Calculated properties

r²SCAN run on BiCu3S3 [P212121], (011) surface, ending in S over Cu and S finished: directionally averaged tensile surface stress = -0.1 N/m
r²SCAN run on calcium selenogallate [Fddd], electron trapped by its own lattice distortion (remark: no self-trapped carrier was found) finished: stabilisation energy of the self-trapped state = 0.00 eV
r²SCAN+rVV10 with HSE06 band edges run on CdCu2GeSe2Te2 [C2], germanium vacancy, in the growth that favours it most (remark: further charges may be stable) finished: formation energy (EF = Eg/2) = 2.86 eV
r²SCAN run on Y6FeSi2S14 [P3], (10-10) surface, ending in half a plane of Fe over S, S, Y and S, from the bulk band edges finished: valence band maximum below the vacuum level = 4.7 eV
r²SCAN+rVV10 with HSE06 band edges run on Rb6InP3S14 [C2/c], Rb vacancy, site 8f at 0.09 0.12 0.09 (remark: further charges may be stable) finished: no. of unpaired e⁻ (charge 0) = 1, no. of unpaired e⁻ (charge -1) = 0.00
r²SCAN run on NiGe [C2/m], (100) surface, ending in Ge over 2 Ni finished: vacuum work function = 4.8 eV
r²SCAN run on BaC2Ca2F2O6 [Cmcm], (100) facet, BaF2-terminated, with CaO beneath, from the bulk band edges finished: electron affinity = 0.1 eV
r²SCAN+rVV10 run on Ta2Te3 [C2/m], neutral tantalum vacancy, site 4i at 0.27 0 0.61, Ta-rich finished: defect formation energy = 2.2 eV
r²SCAN with HSE06 band edges run on barium zirconium oxide [R-3c], barium-on-zirconium antisite defect finished: E(0/-2) - E_VBM = 1.46 eV, E_CBM - E(0/-2) = 3.25 eV
HSE run on tungstenite (tungsten(IV) sulfide) [P63/mmc], tungsten divacancy finished: E_bind for Fermi level at the valence band maximum (positive = bound) = 2.57 eV, E_bind for neutral pair from neutral constituents (positive = bound) = 2.57 eV
r²SCAN run on Ca2Ni7 [R-3m], (10-11) facet, Ni-terminated, with Ca beneath finished: vacuum work function = 3.5 eV
r²SCAN with HSE06 band edges run on S4Sc2Sr [Pnma], strontium-on-scandium antisite defect, site 4c at 0.06 0.25 0.39, in the growth that favours it most (remark: further charges may be stable) finished: formation energy (EF = Eg/2) = 0.82 eV
HSE run on Cd0.639Pb0.361Se [P63mc], random substitutional alloy (remark: The cell didn't keep the structure that is given, since its atoms moved up to 1.8 Å from their sites, so its values are those of a distorted form) finished: calculated band gap with SOC = 1.72 eV
r²SCAN+rVV10 run on ZrSeS [P3m1] finished: E_exfol = 18.4 meV/Å^2, energy of exfoliation = 74 meV per atom, ΔV_vac across the monolayer = 0.08 eV, monolayer thickness excluding van der Waals radii = 3.01 Å
HSE run on elemental silicon-I, complex of a substitutional nitrogen dopant and a substitutional bismuth dopant finished: E_bind for Fermi level at the valence band maximum (positive = bound) = 0.37 eV, E_bind for Fermi level in the middle of the gap (positive = bound) = 1.41 eV, E_bind for Fermi level at the conduction band minimum (positive = bound) = 1.72 eV, E_bind for neutral pair from neutral constituents (positive = bound) = 1.94 eV
r²SCAN run on RuSi [Immm], (001) surface, ending in Ru over 2 Si finished: directionally averaged tensile surface stress = -0.4 N/m
HSE run on Ca4MgN6Si2 [Fddd], silicon vacancy finished: E(-1/-2) - E_VBM = 2.13 eV, E_CBM - E(-1/-2) = 1.52 eV, E(-2/-4) - E_VBM = 2.36 eV, E_CBM - E(-2/-4) = 1.28 eV
r²SCAN with HSE06 band edges run on trigermanium tetranitride [P31c], nitrogen interstitial (remark: further charges may be stable) finished: emission bandwidth at room temperature for hole capture by a center of charge -1 = 0.69 eV
HSE run on monoclinic zirconium(IV) oxide [P21/c], substitutional niobium impurity at the zirconium site finished: emission bandwidth at room temperature for hole capture by a center of charge 0 = 0.67 eV
r²SCAN+U run on CrF6Sc [Fm-3m], (111) facet, terminated by half a plane of Cr, with 3 F beneath finished: specific surface energy = 0.9 J/m²
r²SCAN with HSE06 band edges run on Ag2BeGeSe4 [I-4], germanium-on-beryllium antisite defect (remark: further charges may be stable) finished: E_ZPL (hole capture, initial charge +1) = 0.86 eV, reorganization energy for hole capture by the q = +1 defect = 0.38 eV, average phonon energy ⟨ħω⟩ for hole trapping at a defect of charge +1 = 20 meV, lower-bound Huang-Rhys factor for capture of a hole by the defect with charge +1 = 18.6, classical hole capture barrier (q = +1) = 0.15 eV, emission peak energy for radiative hole capture in charge state +1 = 0.48 eV
r²SCAN with HSE06 band edges run on calcium indium sulfide [Cccm], substitutional nickel impurity at the indium site, in the growth that favours it most finished: ΔEf(q = -3) with the Fermi energy at the VBM = 8.71 eV
r²SCAN run on Pt3Ta [Pmmn], (010) facet, terminated by half a plane of Pt, with TaPt beneath finished: directionally averaged tensile surface stress = 2.0 N/m
r²SCAN with HSE06 band edges run on zinc-blende ZnSe [F-43m], substitutional zirconium impurity at the zinc site, in the growth that favours it most (remark: further charges may be stable) finished: formation energy (EF = Eg/2) = 1.44 eV